Relaxed structures from a DFT study of Si on Ga's site at the Sb core of the 90° Shockley partial in GaSb (F-43m)

They can include metastable forms and reference structures, such as a clean host or a free molecule. Learned potentials proposed many of the starting structures, and made any amorphous part.

The defect in the dipole's cell (Ga287Sb288Si, charge -1), relaxed in r2SCAN:
576
Lattice="21.2393 -21.3152 0.0118 23.7565 21.3152 -0.032 0 0 17.3492" pbc="T T T"
Sb 22.122 -18.206 0.016
Ga 24.596 -17.306 0.015
Sb 16.972 -14.637 0.011
Sb 24.489 -14.65 0.011
Ga 19.483 -13.749 0.014
Ga 26.954 -13.714 0.005
Sb 11.873 -11.118 0.017
Sb 19.442 -11.088 0.012
Sb 26.918 -11.073 0.003
Ga 21.952 -10.205 0.009
Sb 29.422 -7.56 -0.001
Sb 21.98 -7.548 0.012
Ga 16.977 -6.652 0.003
Ga 24.486 -6.654 0.008
Ga 31.91 -6.698 0.017
Ga 9.301 -6.626 0.017
Sb 31.928 -4.057 0.009
Sb 9.211 -3.96 0.02
Sb 17.099 -3.99 -0.001
Sb 24.597 -3.999 0.014
Ga 4.15 -3.104 0.018
Ga 19.65 -3.112 0.006
Ga 27.101 -3.094 -0.001
Sb 20.002 -0.465 0.008
Sb 27.432 -0.452 -0.009
Ga 1.252 0.453 0.046
Ga 22.515 0.454 -0.004
Sb 30.416 3.033 -0.012
Sb 22.849 3.102 0.005
Sb 38.359 3.067 0.012
Sb 15.513 3.234 0.002
Ga 33.033 3.814 0.032
Ga 25.377 4.003 0.003
Ga 40.853 4.023 -0.01
Ga 17.993 4.053 0.004
Sb 33.094 6.536 -0.007
Sb 18.064 6.686 0.004
Sb 25.496 6.663 0.002
Ga 28.019 7.544 0.006
Ga 35.612 7.494 -0.015
Ga 20.547 7.567 -0.001
Sb 20.571 10.215 -0.002
Sb 28.059 10.208 -0.001
Ga 15.607 11.053 0.016
Ga 23.059 11.108 -0.008
Ga 30.579 11.086 0.006
Sb 15.581 13.689 0.045
Sb 23.022 13.763 -0.013
Sb 30.555 13.758 -0.007
Ga 18.049 14.588 -0.022
Ga 25.514 14.655 -0.013
Sb 25.411 17.312 -0.019
Ga 20.403 18.184 -0.019
Ga 34.431 -3.307 0.119
Sb 3.787 -0.447 0.105
Ga 8.599 0.431 0.081
Ga 14.943 0.675 0.346
Sb 34.903 -0.708 0.534
Ga 12.656 0.664 1.345
Sb 37.544 -0.63 1.915
Sb 13.225 -3.865 2.006
Sb 11.875 3.156 2.026
Sb 30.625 -11.093 2.146
Ga 13.17 -6.555 2.095
Ga 37.993 -3.234 2.148
Ga 15.854 -3.049 2.147
Sb 31.007 -0.479 2.102
Ga 26.213 0.463 2.148
Ga 42.53 0.474 2.148
Ga 7.03 4.057 2.125
Ga 14.285 4.15 2.136
Ga 9.416 7.595 2.099
Sb 21.655 17.288 2.146
Ga 24.124 18.194 2.147
Sb 18.39 -18.192 2.18
Ga 20.879 -17.292 2.185
Sb 20.752 -14.64 2.179
Sb 28.189 -14.619 2.156
Ga 15.65 -13.802 2.18
Ga 23.244 -13.754 2.177
Sb 15.646 -11.113 2.172
Sb 23.2 -11.099 2.174
Ga 33.125 -10.28 2.159
Ga 10.617 -10.175 2.188
Ga 18.171 -10.212 2.183
Ga 25.689 -10.199 2.176
Sb 33.109 -7.656 2.163
Sb 10.632 -7.475 2.179
Sb 18.206 -7.539 2.191
Sb 25.712 -7.548 2.175
Ga 35.583 -6.804 2.25
Ga 20.735 -6.661 2.183
Ga 28.206 -6.664 2.166
Sb 5.457 -3.971 2.196
Sb 20.855 -3.998 2.194
Sb 28.294 -4.011 2.167
Ga 23.381 -3.096 2.18
Ga 30.791 -3.14 2.188
Ga 7.964 -3.023 2.233
Sb 16.405 -0.432 2.248
Sb 23.68 -0.443 2.188
Ga 18.898 0.442 2.21
Sb 4.596 3.101 2.173
Sb 19.145 3.097 2.175
Sb 26.619 3.105 2.171
Ga 36.929 3.854 2.162
Ga 21.641 4 2.176
Ga 29.194 3.967 2.169
Sb 29.285 6.638 2.169
Sb 36.876 6.562 2.153
Sb 21.759 6.657 2.169
Sb 14.349 6.761 2.168
Ga 31.84 7.47 2.179
Ga 16.845 7.56 2.172
Ga 24.258 7.56 2.17
Sb 16.853 10.193 2.178
Sb 24.301 10.22 2.165
Sb 31.868 10.175 2.165
Ga 19.327 11.093 2.167
Ga 26.806 11.114 2.165
Sb 19.288 13.74 2.161
Sb 26.786 13.777 2.16
Ga 21.763 14.636 2.157
Ga 29.295 14.678 2.164
Sb 23.789 20.853 2.163
Sb 35.554 -4.172 2.322
Ga 5.089 0.457 2.259
Sb 34.28 2.984 2.26
Sb 7.679 -0.358 2.421
Ga 33.475 0.432 2.494
Sb 12.666 -0.381 3.876
Ga 12.078 -2.977 4.229
Sb 41.241 -0.464 4.243
Ga 38.669 0.446 4.189
Ga 10.671 4.11 4.225
Sb 16.967 -14.654 4.343
Sb 24.48 -14.655 4.346
Ga 19.479 -13.763 4.345
Ga 26.957 -13.765 4.34
Sb 19.444 -11.102 4.345
Sb 26.904 -11.12 4.339
Ga 14.389 -10.164 4.331
Ga 21.953 -10.216 4.344
Ga 29.386 -10.249 4.323
Sb 21.986 -7.558 4.345
Sb 29.376 -7.618 4.333
Sb 14.407 -7.47 4.305
Ga 31.875 -6.844 4.332
Ga 24.488 -6.656 4.342
Sb 31.867 -4.23 4.328
Sb 39.208 -4.057 4.342
Sb 24.602 -4.001 4.342
Ga 27.107 -3.105 4.335
Sb 27.37 -0.451 4.333
Ga 29.871 0.427 4.282
Ga 1.247 0.458 4.34
Sb 15.432 3.102 4.282
Sb 22.858 3.105 4.346
Sb 38.318 3.089 4.314
Sb 8.204 3.228 4.328
Ga 17.921 3.978 4.337
Ga 25.385 4.01 4.338
Ga 40.839 4.001 4.306
Sb 18.035 6.631 4.337
Sb 10.654 6.738 4.253
Sb 25.509 6.673 4.336
Ga 20.521 7.534 4.337
Ga 35.621 7.5 4.332
Ga 13.127 7.603 4.337
Ga 28.033 7.564 4.331
Sb 13.116 10.224 4.34
Sb 20.557 10.188 4.331
Sb 28.084 10.235 4.329
Ga 23.044 11.092 4.334
Ga 30.611 11.133 4.325
Sb 23.01 13.748 4.328
Sb 30.621 13.824 4.323
Ga 18.048 14.609 4.335
Ga 25.5 14.64 4.326
Sb 25.387 17.296 4.319
Ga 20.407 18.2 4.306
Sb 22.128 -18.203 4.353
Ga 24.603 -17.304 4.354
Sb 11.877 -11.113 4.352
Ga 16.953 -6.611 4.358
Ga 9.387 -6.505 4.356
Sb 17.039 -3.938 4.37
Sb 9.413 -3.793 4.361
Ga 4.116 -3.119 4.352
Ga 19.613 -3.089 4.36
Sb 3.757 -0.459 4.359
Sb 19.965 -0.441 4.442
Ga 15.151 0.429 4.399
Ga 22.506 0.455 4.39
Sb 30.421 3.053 4.363
Ga 33.044 3.879 4.436
Sb 33.086 6.578 4.389
Ga 15.618 11.034 4.352
Sb 15.601 13.661 4.378
Ga 34.284 -3.298 4.492
Ga 8.792 0.661 4.694
Sb 33.794 -0.701 4.957
Ga 11.073 0.652 5.7
Sb 31.186 -0.662 6.296
Sb 37.688 -0.497 6.42
Ga 42.475 0.453 6.441
Sb 11.817 3.143 6.375
Ga 9.426 7.578 6.443
Sb 18.356 -18.206 6.515
Ga 20.855 -17.31 6.519
Sb 20.737 -14.653 6.52
Sb 28.187 -14.611 6.524
Ga 23.233 -13.767 6.518
Ga 15.7 -13.747 6.511
Sb 15.672 -11.076 6.496
Sb 23.188 -11.111 6.516
Sb 30.628 -11.101 6.489
Ga 10.62 -10.173 6.521
Ga 18.194 -10.199 6.512
Ga 25.678 -10.216 6.507
Ga 33.115 -10.247 6.521
Sb 25.697 -7.566 6.512
Sb 33.105 -7.623 6.528
Sb 10.632 -7.476 6.523
Sb 18.229 -7.536 6.508
Ga 20.754 -6.658 6.513
Ga 28.191 -6.701 6.506
Ga 13.167 -6.557 6.496
Sb 28.253 -4.058 6.51
Sb 5.43 -4.01 6.51
Sb 20.877 -4.001 6.512
Sb 13.214 -3.865 6.486
Ga 30.745 -3.261 6.482
Ga 37.955 -3.161 6.493
Ga 7.924 -3.053 6.508
Ga 23.405 -3.099 6.516
Sb 23.744 -0.451 6.533
Ga 26.254 0.473 6.523
Sb 4.595 3.114 6.513
Sb 19.12 3.09 6.515
Sb 26.612 3.119 6.514
Ga 14.301 4.009 6.467
Ga 21.631 3.988 6.511
Ga 29.165 4 6.504
Ga 37.03 3.981 6.518
Ga 7.041 4.069 6.524
Sb 14.325 6.659 6.488
Sb 21.752 6.651 6.508
Sb 29.275 6.665 6.507
Sb 36.948 6.651 6.497
Ga 16.816 7.517 6.503
Ga 24.257 7.547 6.505
Ga 31.812 7.542 6.523
Sb 16.844 10.155 6.513
Sb 24.297 10.207 6.502
Sb 31.856 10.222 6.506
Ga 19.321 11.067 6.499
Ga 26.804 11.095 6.5
Sb 19.293 13.715 6.491
Sb 26.774 13.757 6.494
Ga 21.759 14.645 6.492
Ga 29.281 14.644 6.489
Sb 21.654 17.303 6.483
Ga 24.126 18.207 6.486
Sb 23.792 20.868 6.473
Ga 35.595 -6.807 6.551
Sb 35.565 -4.181 6.596
Ga 15.807 -3.007 6.563
Sb 7.338 -0.436 6.616
Ga 18.667 0.449 6.602
Ga 4.86 0.453 6.561
Sb 34.512 3.052 6.594
Sb 16.063 -0.346 6.75
Ga 35.24 0.473 6.816
Sb 11.07 -0.413 8.208
Sb 14.444 -7.518 8.642
Sb 39.203 -4.084 8.643
Ga 11.709 -3.007 8.556
Sb 27.552 -0.454 8.623
Sb 41.358 -0.467 8.648
Ga 30.142 0.444 8.607
Ga 38.848 0.405 8.607
Sb 30.469 3.09 8.643
Ga 10.684 4.091 8.562
Sb 10.644 6.718 8.612
Sb 22.119 -18.208 8.69
Ga 24.594 -17.309 8.689
Sb 24.486 -14.652 8.686
Sb 16.969 -14.644 8.686
Ga 19.479 -13.752 8.691
Ga 26.952 -13.717 8.68
Sb 11.88 -11.1 8.693
Sb 19.443 -11.089 8.688
Sb 26.917 -11.076 8.679
Ga 14.403 -10.196 8.67
Ga 21.953 -10.205 8.686
Ga 29.407 -10.205 8.658
Sb 29.42 -7.563 8.676
Sb 21.986 -7.545 8.689
Ga 24.495 -6.651 8.687
Ga 31.912 -6.705 8.693
Ga 9.302 -6.626 8.693
Ga 16.983 -6.646 8.68
Sb 31.952 -4.062 8.689
Sb 9.211 -3.96 8.696
Sb 17.105 -3.985 8.676
Sb 24.615 -3.991 8.689
Ga 4.148 -3.106 8.692
Ga 19.657 -3.107 8.687
Ga 27.129 -3.095 8.686
Sb 20.017 -0.461 8.691
Ga 1.234 0.449 8.712
Ga 22.538 0.452 8.689
Sb 38.34 3.049 8.671
Sb 8.267 3.109 8.662
Sb 22.853 3.103 8.683
Sb 15.512 3.236 8.679
Ga 33.066 3.919 8.703
Ga 25.381 4.004 8.686
Ga 40.834 4.009 8.664
Ga 17.991 4.056 8.681
Sb 33.094 6.607 8.675
Sb 18.062 6.689 8.679
Sb 25.498 6.663 8.68
Ga 28.023 7.54 8.684
Ga 35.626 7.519 8.664
Ga 13.126 7.567 8.653
Ga 20.545 7.571 8.675
Sb 13.117 10.195 8.665
Sb 20.568 10.219 8.675
Sb 28.06 10.206 8.676
Ga 15.613 11.025 8.679
Ga 23.057 11.112 8.668
Ga 30.58 11.086 8.685
Sb 15.595 13.652 8.696
Sb 23.019 13.767 8.663
Sb 30.555 13.758 8.67
Ga 18.05 14.589 8.653
Ga 25.512 14.657 8.663
Sb 25.407 17.314 8.656
Ga 20.401 18.187 8.654
Ga 34.454 -3.285 8.805
Sb 3.776 -0.449 8.774
Ga 8.599 0.43 8.756
Ga 14.94 0.677 9.023
Sb 34.912 -0.691 9.188
Ga 12.653 0.665 10.021
Sb 13.225 -3.864 10.681
Sb 37.529 -0.651 10.662
Sb 11.873 3.156 10.702
Sb 28.187 -14.618 10.832
Sb 15.65 -11.111 10.847
Sb 30.62 -11.091 10.825
Ga 33.113 -10.266 10.844
Ga 28.217 -6.654 10.846
Ga 13.171 -6.554 10.772
Ga 37.981 -3.259 10.825
Ga 15.854 -3.048 10.822
Ga 26.33 0.448 10.833
Ga 42.521 0.468 10.821
Sb 4.594 3.101 10.847
Sb 26.641 3.101 10.843
Ga 36.925 3.849 10.826
Ga 7.029 4.058 10.8
Ga 14.284 4.151 10.812
Sb 29.296 6.629 10.844
Sb 36.881 6.56 10.826
Sb 21.758 6.659 10.844
Sb 14.348 6.761 10.845
Ga 9.413 7.597 10.776
Ga 16.845 7.562 10.849
Ga 24.258 7.561 10.846
Sb 24.3 10.221 10.84
Ga 19.324 11.098 10.844
Ga 26.806 11.114 10.84
Sb 19.283 13.746 10.841
Sb 26.784 13.777 10.835
Ga 21.759 14.64 10.833
Ga 29.294 14.677 10.841
Sb 21.649 17.291 10.823
Ga 24.118 18.195 10.822
Sb 23.782 20.854 10.834
Sb 18.385 -18.196 10.852
Ga 20.874 -17.293 10.858
Sb 20.752 -14.641 10.855
Ga 15.652 -13.801 10.855
Ga 23.245 -13.752 10.852
Sb 23.204 -11.096 10.851
Ga 10.62 -10.174 10.869
Ga 18.174 -10.209 10.859
Ga 25.693 -10.193 10.852
Sb 33.098 -7.639 10.857
Sb 10.633 -7.474 10.856
Sb 18.213 -7.535 10.866
Sb 25.723 -7.542 10.854
Ga 35.596 -6.87 10.894
Ga 20.743 -6.656 10.86
Sb 5.455 -3.972 10.87
Sb 20.871 -3.993 10.869
Sb 28.318 -4.001 10.856
Ga 23.403 -3.091 10.86
Ga 30.821 -3.135 10.869
Ga 7.962 -3.023 10.908
Sb 31.08 -0.48 10.884
Sb 16.405 -0.432 10.922
Sb 23.757 -0.444 10.856
Ga 18.896 0.445 10.884
Ga 5.083 0.457 10.928
Sb 34.276 3.004 10.897
Sb 19.145 3.101 10.851
Ga 21.641 4.002 10.852
Ga 29.214 3.951 10.855
Ga 31.843 7.482 10.875
Sb 16.852 10.192 10.856
Sb 31.868 10.183 10.852
Sb 35.576 -4.265 10.955
Sb 7.675 -0.359 11.093
Ga 33.531 0.438 11.115
Sb 12.664 -0.381 12.55
Ga 12.076 -2.977 12.904
Ga 38.711 0.428 12.858
Ga 10.67 4.112 12.9
Sb 10.654 6.74 12.928
Sb 22.13 -18.199 13.026
Ga 24.606 -17.297 13.028
Sb 16.968 -14.658 13.017
Sb 24.487 -14.646 13.021
Ga 19.478 -13.762 13.021
Ga 26.965 -13.747 13.015
Sb 11.879 -11.122 13.03
Sb 19.447 -11.101 13.02
Sb 26.921 -11.097 13.016
Ga 14.389 -10.168 13.006
Ga 21.956 -10.212 13.02
Ga 29.403 -10.208 13.001
Sb 21.994 -7.554 13.021
Sb 29.413 -7.568 13.015
Sb 14.407 -7.473 12.98
Ga 31.903 -6.718 13.021
Ga 16.953 -6.612 13.031
Ga 24.498 -6.648 13.021
Ga 9.386 -6.506 13.033
Sb 24.624 -3.994 13.021
Sb 39.204 -4.039 13.029
Sb 17.042 -3.939 13.042
Sb 9.411 -3.794 13.035
Ga 4.113 -3.118 13.027
Ga 19.617 -3.088 13.03
Ga 27.133 -3.093 13.033
Sb 34.96 -0.686 13.015
Sb 3.758 -0.458 13.03
Sb 27.473 -0.452 13.039
Sb 41.284 -0.454 12.956
Ga 1.25 0.461 13.008
Ga 22.528 0.452 13.042
Sb 15.432 3.1 12.955
Sb 22.865 3.104 13.015
Sb 38.317 3.072 12.978
Sb 8.204 3.229 13.002
Ga 17.919 3.983 13.013
Ga 25.396 4.001 13.012
Ga 40.832 3.997 12.979
Sb 18.033 6.637 13.016
Sb 25.512 6.667 13.007
Ga 20.52 7.535 13.011
Ga 35.625 7.488 13.009
Ga 13.126 7.608 13.012
Ga 28.037 7.556 13.005
Sb 13.117 10.23 13.015
Sb 20.555 10.189 13.006
Sb 28.085 10.23 13.002
Ga 15.621 11.037 13.033
Ga 23.042 11.093 13.009
Ga 30.61 11.132 13.009
Sb 23.008 13.75 13.002
Sb 30.619 13.824 13.001
Ga 18.045 14.624 13.017
Ga 25.498 14.641 13
Sb 25.384 17.297 12.993
Ga 20.41 18.21 12.987
Sb 31.913 -4.085 13.058
Ga 34.381 -3.255 13.091
Sb 19.979 -0.441 13.103
Ga 15.148 0.428 13.071
Sb 30.43 3.036 13.053
Ga 33.039 3.841 13.093
Sb 33.098 6.553 13.075
Sb 15.603 13.661 13.056
Ga 30.023 0.38 13.167
Ga 8.79 0.662 13.367
Ga 11.071 0.652 14.374
Sb 11.817 3.142 15.048
Sb 37.7 -0.446 15.143
Ga 42.527 0.463 15.124
Ga 14.302 4.007 15.14
Ga 9.428 7.585 15.116
Sb 18.363 -18.201 15.188
Ga 20.86 -17.303 15.194
Sb 20.744 -14.646 15.194
Sb 28.189 -14.607 15.198
Ga 15.685 -13.77 15.184
Ga 23.24 -13.758 15.192
Sb 15.663 -11.093 15.17
Sb 23.198 -11.1 15.191
Sb 30.632 -11.092 15.162
Ga 10.619 -10.18 15.196
Ga 18.186 -10.208 15.185
Ga 25.689 -10.195 15.181
Ga 33.115 -10.229 15.189
Sb 33.105 -7.602 15.197
Sb 10.631 -7.481 15.197
Sb 18.224 -7.543 15.181
Sb 25.718 -7.544 15.189
Ga 35.597 -6.794 15.229
Ga 20.749 -6.662 15.185
Ga 28.214 -6.652 15.184
Ga 13.165 -6.56 15.169
Sb 5.429 -4.007 15.184
Sb 20.873 -4.004 15.182
Sb 28.317 -4.006 15.2
Sb 13.213 -3.867 15.159
Ga 7.923 -3.052 15.183
Ga 23.401 -3.101 15.185
Ga 37.945 -3.142 15.185
Ga 15.806 -3.008 15.234
Ga 30.779 -3.025 15.201
Sb 23.735 -0.453 15.195
Sb 31.474 -0.49 15.2
Ga 4.86 0.455 15.234
Ga 26.244 0.464 15.18
Sb 4.596 3.117 15.187
Sb 19.121 3.088 15.185
Sb 26.617 3.111 15.188
Ga 37.032 3.923 15.189
Ga 21.632 3.986 15.179
Ga 29.175 3.999 15.19
Ga 7.041 4.073 15.198
Sb 21.753 6.648 15.179
Sb 36.931 6.607 15.175
Sb 14.327 6.657 15.159
Sb 29.274 6.662 15.184
Ga 16.814 7.525 15.184
Ga 24.258 7.544 15.175
Ga 31.817 7.519 15.203
Sb 16.841 10.167 15.2
Sb 24.297 10.205 15.173
Sb 31.859 10.206 15.184
Ga 19.32 11.067 15.174
Ga 26.803 11.093 15.171
Sb 19.292 13.715 15.166
Sb 26.774 13.756 15.166
Ga 21.76 14.644 15.17
Ga 29.28 14.647 15.164
Sb 21.655 17.301 15.159
Ga 24.128 18.206 15.164
Sb 23.825 20.871 15.158
Sb 35.56 -4.167 15.255
Sb 7.337 -0.435 15.29
Ga 18.668 0.448 15.264
Sb 34.52 2.921 15.257
Sb 16.064 -0.348 15.418
Si 35.164 0.314 15.406
Sb 11.07 -0.413 16.882
Ga 11.709 -3.007 17.23
Ga 29.98 0.382 17.169
Ga 10.685 4.092 17.236
Ga 14.396 -10.207 17.342
Ga 29.409 -10.202 17.331
Sb 14.439 -7.527 17.315
Sb 39.202 -4.083 17.321
Sb 41.396 -0.465 17.316
Ga 38.916 0.449 17.293
Sb 8.268 3.11 17.336
Sb 10.646 6.72 17.284
Ga 13.13 7.566 17.322
Sb 13.121 10.195 17.327
